Simulation summary

At the revPBE+D3(BJ) level, As substituting for C (site 1 of 2) in Si3C2Ge [P21] (1 in 8) (remark: doubtful: it includes the strain energy of another functional's geometry) shows a substitutional energy of 1.86 eV.
According to PET-OMat-S (machine-learned potential), tin-site indium (site 2 of 3) in ordered Sn0.75Ge0.25O2 [P2] (site fraction 1/6) has a substitutional energy of 2.04 eV.
At the MACE-MPA-0+D3(BJ) (machine-learned potential) level, Al substituting for Zn in rock-salt ZnO [Fm-3m] (1 in 16) shows a substitutional energy of -2.65 eV.
At the MACE-MPA-0 (machine-learned potential) level, germanium-site antimony in Sn2GeSiO8 [P2] (site fraction 1/4) shows a substitutional energy of 1.30 eV.